DFT results

TPSS gives Ge3Si (P3m1) (remark: doubtful: it includes the strain energy of another functional's geometry) a ΔHf of 0.02 eV/atom. PET-OMAD-S (machine-learned potential) gives NaSbSTe (Pmm2, no. 25) a ΔHf of -0.44 eV/atom. PBE+U predicts that CoCaF₄ (C2/c, no. 15) has a ΔHf of -3.27 eV/atom. PBEsol gives Ni₃Ir₂RuSi₃ (Amm2, no. 38) a ΔHf of -0.59 eV/atom.